formula  space group  case  theory  calculated smallest direct gap [eV]  measured
trigonal CdLiNaO2  P3m1  -  r2SCAN0+SOC  3.436  -
rhombohedral Ca3SiO5  R3m  -1.2% biaxial strain in the (10-10) plane  HSE06 hybrid DFT  4.811  -
orthorhombic Ge3Si  Pmma  -  r2SCAN+SOC  0.757  -
Ti2ZrS4Se2  P3m1  on the lattice of Hf2ZrS4Se2  optPBE-vdW  0.145  -
beta-Ga2O3  -  ε_biax = -1.2% in the (100) plane  TM  2.518  unstrained Ga2O3 (β, C2/m): smallest direct gap = 4.9 eV (ARPES)
monoclinic BiKO2  C2/c  ε_biax = +1% in the (010) plane  B1WC  2.770  -
rhombohedral HIrSSe  R3m  -  PBE0  3.390  -
tetragonal KLiNaS4V  I-4  -  HSEsol  2.366  -